Simulation summary

non-crystalline In–Ga–Zn oxide with [In]:[Ga]:[Zn] = 2:2:1, Ga atom (bonded to 4 O at 1.80 to 1.88 Å) (the higher in coupling of 2 such), quenched, defect-free, sample ID 6
functional: r²SCAN with semicore states
remark: such values missed their lab check; a learned potential made the glass
quadrupole coupling C_Q of ⁷¹Ga: 20.6 MHz

amorphous gallium-zinc oxide (1:2 Ga:Zn), Ga atom (bonded to 4 O; 3.66 Å from the defect) at an O vacancy holding one H (charge +1; as H on metal; the missing O was bonded to 2 Ga and 2 Zn; nearest metals Ga at 1.7 Å, Zn at 2.5 Å, Zn at 2.7 Å, Zn at 3.4 Å and Ga at 3.6 Å)
functional: HSE06 on r²SCAN geometries
remark: such values missed their lab check; a learned potential made the glass; includes a lasting rearrangement of the glass
quadrupole coupling C_Q of ⁷¹Ga: 30.9 MHz

low-density non-crystalline InGaZnO4 (mass density 4.75 g/cm³), Ga atom (bonded to 4 O at 1.82 to 1.87 Å) (the lower in coupling of 2 such), quenched, defect-free, sample ID 3
functional: r²SCAN with semicore states
remark: such values missed their lab check; a learned potential made the glass
quadrupole coupling C_Q of ⁷¹Ga: 9.5 MHz

amorphous In-Ga-Zn oxide (In:Ga:Zn = 3:1:2), Ga atom (bonded to 4 O at 1.82 to 1.89 Å), defect-free, quenched sample 7
functional: r²SCAN with semicore states
remark: such values missed their lab check; a learned potential made the glass
quadrupole coupling C_Q of ⁷¹Ga: 9.3 MHz

amorphous Ga2O3, Ga atom (bonded to 4 O; 2.96 Å from the defect) at an O vacancy (charge 0; the missing O was bonded to 3 Ga; nearest metals Ga at 1.6 Å, Ga at 1.6 Å, Ga at 3.0 Å, Ga at 3.1 Å and Ga at 3.8 Å)
functional: r²SCAN
remark: such values missed their lab check; a learned potential made the glass
quadrupole coupling C_Q of ⁷¹Ga: 28.8 MHz
field-gradient asymmetry η: 0.86

amorphous In-Ga-Zn oxide (In:Ga:Zn = 3:2:1), Ga atom (bonded to 4 O at 1.80 to 1.91 Å), defect-free, quenched sample 2
functional: r²SCAN with semicore states
remark: such values missed their lab check; a learned potential made the glass
quadrupole coupling C_Q of ⁷¹Ga: -23.1 MHz

non-crystalline In–Ga–Zn oxide with [In]:[Ga]:[Zn] = 4:2:3, Ga atom (with a share of the trapped electrons; neighbours O at 1.89, 1.91 and 1.91 Å; nearest metal Zn at 2.71 Å; 1.69 Å from the defect) at an O vacancy (charge 0; the missing O was bonded to 1 In, 1 Ga and 2 Zn; nearest metals Ga at 1.7 Å, Zn at 1.9 Å, Zn at 2.0 Å, In at 2.9 Å and Ga at 3.2 Å)
functional: LAK on r²SCAN geometries
remark: such values missed their lab check; a learned potential made the glass
quadrupole coupling C_Q of ⁷¹Ga: -13.4 MHz
field-gradient asymmetry η: 0.72

amorphous indium-gallium oxide (1:1 In:Ga), Ga atom (bonded to 4 O; 3.78 Å from the defect) at interstitial H (charge +1; as a hydroxyl; nearest metals In at 2.7 Å, Ga at 2.7 Å, In at 2.7 Å, Ga at 2.8 Å and In at 2.9 Å)
functional: HSE06 on r²SCAN geometries
remark: such values missed their lab check; a learned potential made the glass; includes a lasting rearrangement of the glass
quadrupole coupling C_Q of ⁷¹Ga: 8.2 MHz

amorphous indium-gallium oxide (1:5 In:Ga), Ga atom (neighbours O at 1.80, 1.83, 1.93 and 1.96 Å; nearest metal Ga at 2.91 Å; 2.04 Å from the defect) at an O vacancy (charge +2; the missing O was bonded to 3 Ga; nearest metals Ga at 2.0 Å, Ga at 2.2 Å, Ga at 2.3 Å, Ga at 3.2 Å and Ga at 3.9 Å)
functional: r²SCAN
remark: such values missed their lab check; a learned potential made the glass
quadrupole coupling C_Q of ⁷¹Ga: 34.6 MHz
field-gradient asymmetry η: 0.73

amorphous indium-gallium oxide (3:1 In:Ga), Ga atom (bonded to 5 O; to 4 O without the defect; 3.73 Å from the defect) at an O vacancy (charge 0; the missing O was bonded to 3 In and 1 Ga; nearest metals Ga at 1.5 Å, In at 1.8 Å, In at 2.4 Å, In at 3.3 Å and Ga at 3.3 Å)
functional: LAK on r²SCAN geometries
remark: such values missed their lab check; a learned potential made the glass
quadrupole coupling C_Q of ⁷¹Ga: -21.6 MHz

non-crystalline In–Ga–Zn oxide with [In]:[Ga]:[Zn] = 1:2:1, Ga atom (neighbours O at 1.85, 1.92, 1.93 and 2.03 Å; H at 1.67 Å; nearest metal Zn at 2.84 Å; 1.67 Å from the defect) at interstitial H (charge -1; as H on metal; nearest metals Ga at 1.7 Å, Zn at 1.7 Å, Ga at 2.5 Å, Zn at 2.7 Å and Ga at 3.0 Å)
functional: LAK on r²SCAN geometries
remark: such values missed their lab check; a learned potential made the glass; usually not the lowest form at this charge; includes a lasting rearrangement of the glass
quadrupole coupling C_Q of ⁷¹Ga: -9.6 MHz
field-gradient asymmetry η: 0.13

amorphous In-Ga-Zn oxide (In:Ga:Zn = 2:1:1), Ga atom (bonded to 4 O; 3.97 Å from the defect) at an O vacancy holding two H (charge +2; as one H on metal and a hydroxyl; the missing O was bonded to 1 In, 1 Ga and 1 Zn; nearest metals Ga at 1.8 Å, Zn at 2.1 Å, In at 2.1 Å, Ga at 3.0 Å and Zn at 3.6 Å)
functional: r²SCAN
remark: such values missed their lab check; a learned potential made the glass; includes a lasting rearrangement of the glass; the sign means little, as η is near 1
quadrupole coupling C_Q of ⁷¹Ga: 18.8 MHz
field-gradient asymmetry η: 0.97